Relaxed structures from a DFT study of Al(CH3)3 adsorbed on Rh(111) precovered with 11.9 Al per nm²

They can include metastable forms and reference structures, such as a clean host or a free molecule. Learned potentials proposed many of the starting structures, and made any amorphous part.

A slab (Al13C3H9Rh64), relaxed in rev-vdW-DF2 with the first 32 atoms held:
89
Lattice="10.7803 0 0 -5.3901 9.336 0 0 0 25" pbc="T T F"
Rh 0 1.556 6
Rh 2.695 1.556 6
Rh 5.39 1.556 6
Rh 8.085 1.556 6
Rh -1.347 3.89 6
Rh 1.347 3.89 6
Rh 4.043 3.89 6
Rh 6.738 3.89 6
Rh -2.695 6.224 6
Rh 0 6.224 6
Rh 2.695 6.224 6
Rh 5.39 6.224 6
Rh -4.043 8.558 6
Rh -1.348 8.558 6
Rh 1.348 8.558 6
Rh 4.043 8.558 6
Rh 1.347 0.778 8.2
Rh 4.043 0.778 8.2
Rh 6.738 0.778 8.2
Rh 9.433 0.778 8.2
Rh 0 3.112 8.2
Rh 2.695 3.112 8.2
Rh 5.39 3.112 8.2
Rh 8.085 3.112 8.2
Rh -1.347 5.446 8.2
Rh 1.347 5.446 8.2
Rh 4.043 5.446 8.2
Rh 6.738 5.446 8.2
Rh -2.695 7.78 8.2
Rh 0 7.78 8.2
Rh 2.695 7.78 8.2
Rh 5.39 7.78 8.2
Rh 2.68 4.675 10.347
Rh 5.382 4.67 10.342
Rh -1.337 6.997 10.35
Rh 5.393 0.004 10.357
Rh 8.082 0.006 10.392
Rh 10.777 0.001 10.397
Rh 1.337 2.341 10.362
Rh 4.039 2.337 10.357
Rh 6.739 2.332 10.414
Rh 9.426 2.327 10.387
Rh -2.693 4.668 10.351
Rh 0 4.677 10.366
Rh -4.046 7.021 10.356
Rh 1.341 7.001 10.367
Rh 4.027 7.013 10.356
Rh -2.71 9.328 10.361
Rh -1.37 3.884 12.546
Rh 4.038 3.895 12.537
Rh 5.4 6.224 12.538
Rh -1.365 8.567 12.546
Rh 2.698 1.546 12.56
Rh -0.002 1.551 12.638
Rh 1.342 3.887 12.64
Rh 6.726 3.92 12.64
Rh -2.712 6.231 12.561
Rh 2.703 6.224 12.63
Rh -4.049 8.559 12.619
Rh 1.34 8.578 12.553
Rh 4.044 8.56 12.646
Rh 5.359 1.563 12.705
Rh -0.027 6.239 12.704
Rh 8.091 1.549 12.871
Al 1.422 2.146 14.546
Al 4.261 7.022 14.547
Al 3.747 0.585 14.607
Al 5.247 3.26 14.588
Al 8.145 3.331 14.63
Al -0.135 4.568 14.599
Al 2.8 4.6 14.603
Al 6.728 5.83 14.605
Al 1.394 7.144 14.573
Al -1.599 7.155 14.559
Al 6.593 0.595 14.661
Al 9.693 0.636 14.664
C 9.809 0.541 16.651
Al -0.228 9.264 16.927
H 10.732 0.023 16.96
H 9.818 1.548 17.099
H 3.563 9.324 17.075
H 0.005 6.621 17.325
H 4.821 2.446 17.63
C -0.111 7.543 17.91
C 4.978 1.484 18.14
H -1.019 7.436 18.529
H 0.747 7.611 18.601
H 4.129 1.32 18.826
H 5.886 1.575 18.761

A slab (Al13C3H9Rh64), relaxed in rev-vdW-DF2 with the first 32 atoms held:
89
Lattice="10.7803 0 0 -5.3901 9.336 0 0 0 25" pbc="T T F"
Rh 0 1.556 6
Rh 2.695 1.556 6
Rh 5.39 1.556 6
Rh 8.085 1.556 6
Rh -1.347 3.89 6
Rh 1.347 3.89 6
Rh 4.043 3.89 6
Rh 6.738 3.89 6
Rh -2.695 6.224 6
Rh 0 6.224 6
Rh 2.695 6.224 6
Rh 5.39 6.224 6
Rh -4.043 8.558 6
Rh -1.348 8.558 6
Rh 1.348 8.558 6
Rh 4.043 8.558 6
Rh 1.347 0.778 8.2
Rh 4.043 0.778 8.2
Rh 6.738 0.778 8.2
Rh 9.433 0.778 8.2
Rh 0 3.112 8.2
Rh 2.695 3.112 8.2
Rh 5.39 3.112 8.2
Rh 8.085 3.112 8.2
Rh -1.347 5.446 8.2
Rh 1.347 5.446 8.2
Rh 4.043 5.446 8.2
Rh 6.738 5.446 8.2
Rh -2.695 7.78 8.2
Rh 0 7.78 8.2
Rh 2.695 7.78 8.2
Rh 5.39 7.78 8.2
Rh 1.347 2.347 10.338
Rh -1.337 6.997 10.342
Rh 5.391 0.012 10.368
Rh 8.078 0.005 10.361
Rh 4.048 2.341 10.385
Rh 6.729 2.337 10.428
Rh 9.423 2.335 10.359
Rh 0.006 4.679 10.351
Rh 2.694 4.672 10.382
Rh 5.384 4.659 10.383
Rh 8.073 4.661 10.365
Rh -4.048 7.013 10.356
Rh 1.343 6.995 10.363
Rh 4.031 6.997 10.351
Rh -2.701 9.334 10.36
Rh 5.388 9.333 10.37
Rh -1.362 3.893 12.524
Rh -2.71 6.236 12.536
Rh -1.36 8.56 12.547
Rh 1.338 8.573 12.532
Rh -0.005 1.552 12.559
Rh 2.685 1.557 12.551
Rh 1.323 3.87 12.636
Rh 4.033 3.895 12.639
Rh 5.392 6.23 12.554
Rh -4.05 8.562 12.602
Rh 4.038 8.572 12.581
Rh 8.101 1.555 12.722
Rh -0.027 6.236 12.682
Rh 2.698 6.254 12.663
Rh 5.359 1.546 12.831
Rh 6.73 3.918 12.814
Al 3.675 0.553 14.565
Al 6.788 0.578 14.637
Al 9.749 0.623 14.602
Al 1.347 2.063 14.58
Al 8.311 3.212 14.622
Al -0.134 4.589 14.599
Al 2.699 4.649 14.571
Al 6.771 5.846 14.582
Al -1.586 7.123 14.565
Al 1.322 7.15 14.606
Al 4.296 7.124 14.568
Al 5.222 3.206 14.716
C 5.149 3.259 16.711
Al 1.364 8.564 17.007
H 4.281 2.697 17.093
H 6.059 2.813 17.146
H 5.072 4.295 17.08
H 3.945 8.261 17.489
H -1.21 8.95 17.474
C 3.011 8.298 18.067
C -0.299 8.757 18.059
H 2.929 7.355 18.634
H -0.469 7.841 18.649
H 5.215 0.251 18.776
H 3.104 9.112 18.806

A slab (Al13C3H9Rh64), relaxed in rev-vdW-DF2 with the first 32 atoms held:
89
Lattice="10.7803 0 0 -5.3901 9.336 0 0 0 25" pbc="T T F"
Rh 0 1.556 6
Rh 2.695 1.556 6
Rh 5.39 1.556 6
Rh 8.085 1.556 6
Rh -1.347 3.89 6
Rh 1.347 3.89 6
Rh 4.043 3.89 6
Rh 6.738 3.89 6
Rh -2.695 6.224 6
Rh 0 6.224 6
Rh 2.695 6.224 6
Rh 5.39 6.224 6
Rh -4.043 8.558 6
Rh -1.348 8.558 6
Rh 1.348 8.558 6
Rh 4.043 8.558 6
Rh 1.347 0.778 8.2
Rh 4.043 0.778 8.2
Rh 6.738 0.778 8.2
Rh 9.433 0.778 8.2
Rh 0 3.112 8.2
Rh 2.695 3.112 8.2
Rh 5.39 3.112 8.2
Rh 8.085 3.112 8.2
Rh -1.347 5.446 8.2
Rh 1.347 5.446 8.2
Rh 4.043 5.446 8.2
Rh 6.738 5.446 8.2
Rh -2.695 7.78 8.2
Rh 0 7.78 8.2
Rh 2.695 7.78 8.2
Rh 5.39 7.78 8.2
Rh 1.342 2.349 10.334
Rh 5.387 4.663 10.334
Rh 8.082 4.666 10.333
Rh 5.403 0.003 10.379
Rh 8.067 0.006 10.381
Rh 4.049 2.33 10.351
Rh 6.732 2.33 10.42
Rh 9.42 2.328 10.351
Rh 0.008 4.689 10.366
Rh 2.677 4.69 10.369
Rh -4.045 7.024 10.367
Rh -1.338 7.001 10.357
Rh 1.345 7.004 10.419
Rh 4.025 7.003 10.357
Rh -2.704 9.322 10.379
Rh 5.392 9.325 10.384
Rh -0.003 1.566 12.524
Rh 2.679 1.562 12.515
Rh -1.371 3.886 12.502
Rh 4.05 3.886 12.517
Rh -2.715 6.218 12.527
Rh 5.4 6.222 12.518
Rh -1.349 8.57 12.543
Rh 4.03 8.57 12.545
Rh 1.344 3.872 12.659
Rh 6.729 3.912 12.656
Rh 1.34 8.572 12.683
Rh 5.355 1.554 12.797
Rh 8.108 1.554 12.8
Rh -0.039 6.234 12.766
Rh 2.722 6.231 12.768
Rh -4.046 8.561 13.044
Al -1.711 7.176 14.544
Al 4.392 7.169 14.541
Al 3.662 0.616 14.559
Al 9.8 0.611 14.564
Al 1.341 2.036 14.569
Al 5.231 3.292 14.605
Al 8.227 3.297 14.599
Al -0.174 4.506 14.567
Al 2.855 4.506 14.579
Al 6.729 5.783 14.589
Al 6.73 0.691 14.699
Al 1.341 7.089 14.669
Al -4.053 8.574 15.586
C 6.719 0.821 16.694
C 1.343 6.926 16.666
H 6.714 1.88 16.999
H 1.343 5.863 16.96
H 5.825 0.348 17.131
H 7.61 0.353 17.142
H 0.453 7.39 17.118
H 2.237 7.388 17.114
C -4.042 8.562 17.571
H -3.435 7.724 17.945
H 1.771 0.167 17.953
H 5.714 8.455 17.96

A slab (Al13C3H9Rh64), relaxed in rev-vdW-DF2 with the first 32 atoms held:
89
Lattice="10.7803 0 0 -5.3901 9.336 0 0 0 25" pbc="T T F"
Rh 0 1.556 6
Rh 2.695 1.556 6
Rh 5.39 1.556 6
Rh 8.085 1.556 6
Rh -1.347 3.89 6
Rh 1.347 3.89 6
Rh 4.043 3.89 6
Rh 6.738 3.89 6
Rh -2.695 6.224 6
Rh 0 6.224 6
Rh 2.695 6.224 6
Rh 5.39 6.224 6
Rh -4.043 8.558 6
Rh -1.348 8.558 6
Rh 1.348 8.558 6
Rh 4.043 8.558 6
Rh 1.347 0.778 8.2
Rh 4.043 0.778 8.2
Rh 6.738 0.778 8.2
Rh 9.433 0.778 8.2
Rh 0 3.112 8.2
Rh 2.695 3.112 8.2
Rh 5.39 3.112 8.2
Rh 8.085 3.112 8.2
Rh -1.347 5.446 8.2
Rh 1.347 5.446 8.2
Rh 4.043 5.446 8.2
Rh 6.738 5.446 8.2
Rh -2.695 7.78 8.2
Rh 0 7.78 8.2
Rh 2.695 7.78 8.2
Rh 5.39 7.78 8.2
Rh 2.684 -0.001 10.362
Rh 5.388 0.003 10.358
Rh 8.08 0.004 10.369
Rh 4.037 2.339 10.362
Rh 6.737 2.335 10.401
Rh 9.423 2.338 10.356
Rh 1.345 2.351 10.35
Rh 0.006 4.674 10.373
Rh 2.68 4.673 10.375
Rh 5.382 4.67 10.355
Rh 8.083 4.668 10.36
Rh -4.046 7.013 10.359
Rh -1.341 6.998 10.351
Rh 1.343 6.996 10.366
Rh 4.027 7.002 10.354
Rh -5.386 9.333 10.361
Rh -0.01 1.551 12.533
Rh 2.684 1.55 12.578
Rh -1.367 3.888 12.551
Rh 4.042 3.889 12.561
Rh -2.713 6.236 12.571
Rh 5.39 6.233 12.563
Rh -4.055 8.565 12.594
Rh -1.368 8.568 12.565
Rh 1.338 8.575 12.553
Rh 4.044 8.568 12.585
Rh 5.367 1.552 12.681
Rh 1.333 3.868 12.716
Rh 6.725 3.915 12.679
Rh -0.027 6.243 12.677
Rh 2.701 6.237 12.669
Rh 8.102 1.552 12.754
Al 3.78 0.628 14.595
Al 6.702 0.621 14.631
Al 9.753 0.635 14.602
Al 1.306 2.005 14.586
Al 5.247 3.19 14.631
Al 8.184 3.247 14.631
Al -0.159 4.621 14.605
Al 2.822 4.6 14.61
Al 6.722 5.773 14.599
Al 4.27 7.126 14.578
Al -1.593 7.152 14.58
Al 1.35 7.159 14.607
H -4.416 7.929 17.043
Al 0.273 1.115 17.319
H -2.98 8.929 17.357
H 8.58 0.1 17.487
H 8.522 1.883 17.55
H 2.148 2.991 17.564
H 0.526 3.732 17.597
C -4.047 8.804 17.602
C 9.119 0.998 17.823
C 1.105 2.84 17.882
H -4.105 8.545 18.675
H 9.149 0.959 18.93
H 1.109 2.797 18.989

A slab (Al13C3H9Rh64), relaxed in rev-vdW-DF2 with the first 32 atoms held:
89
Lattice="10.7803 0 0 -5.3901 9.336 0 0 0 25" pbc="T T F"
Rh 0 1.556 6
Rh 2.695 1.556 6
Rh 5.39 1.556 6
Rh 8.085 1.556 6
Rh -1.347 3.89 6
Rh 1.347 3.89 6
Rh 4.043 3.89 6
Rh 6.738 3.89 6
Rh -2.695 6.224 6
Rh 0 6.224 6
Rh 2.695 6.224 6
Rh 5.39 6.224 6
Rh -4.043 8.558 6
Rh -1.348 8.558 6
Rh 1.348 8.558 6
Rh 4.043 8.558 6
Rh 1.347 0.778 8.2
Rh 4.043 0.778 8.2
Rh 6.738 0.778 8.2
Rh 9.433 0.778 8.2
Rh 0 3.112 8.2
Rh 2.695 3.112 8.2
Rh 5.39 3.112 8.2
Rh 8.085 3.112 8.2
Rh -1.347 5.446 8.2
Rh 1.347 5.446 8.2
Rh 4.043 5.446 8.2
Rh 6.738 5.446 8.2
Rh -2.695 7.78 8.2
Rh 0 7.78 8.2
Rh 2.695 7.78 8.2
Rh 5.39 7.78 8.2
Rh 5.388 -0.001 10.341
Rh 1.341 2.349 10.349
Rh 4.038 2.345 10.349
Rh 1.343 6.994 10.347
Rh 8.082 0.001 10.356
Rh 6.735 2.344 10.412
Rh 9.422 2.341 10.364
Rh 0 4.668 10.368
Rh 2.685 4.672 10.361
Rh 5.393 4.673 10.386
Rh 8.079 4.67 10.391
Rh -4.045 7.008 10.39
Rh -1.352 6.989 10.359
Rh 4.039 6.994 10.363
Rh -5.381 9.333 10.367
Rh -2.714 9.33 10.356
Rh -1.361 8.579 12.539
Rh 1.338 8.567 12.526
Rh 5.36 1.548 12.633
Rh -0.009 1.554 12.561
Rh 2.693 1.553 12.556
Rh -1.367 3.89 12.564
Rh 4.048 3.892 12.554
Rh -2.708 6.24 12.639
Rh -0.011 6.242 12.639
Rh 2.691 6.233 12.638
Rh 5.388 6.237 12.638
Rh -4.052 8.57 12.611
Rh 4.042 8.58 12.565
Rh 8.086 1.538 12.708
Rh 1.345 3.874 12.685
Rh 6.734 3.908 12.856
Al -1.476 7.183 14.543
Al 4.159 7.167 14.544
Al 3.709 0.588 14.604
Al 6.655 0.595 14.58
Al 9.722 0.634 14.618
Al 1.349 2.054 14.557
Al 5.166 3.077 14.626
Al -0.129 4.631 14.579
Al 2.83 4.61 14.607
Al 1.351 7.146 14.599
Al 8.292 3.097 14.665
Al 6.726 5.755 14.66
C 6.75 5.911 16.648
Al 9.372 2.064 16.981
H 6.728 6.971 16.951
H 5.876 5.411 17.097
H -3.122 5.456 17.074
H 0.809 3.479 17.408
H 7.289 0.556 17.582
C 0.041 2.956 17.994
C 8.015 1.181 18.123
H 0.551 2.205 18.622
H 7.446 1.947 18.678
H -0.417 3.692 18.678
H 8.518 0.544 18.871
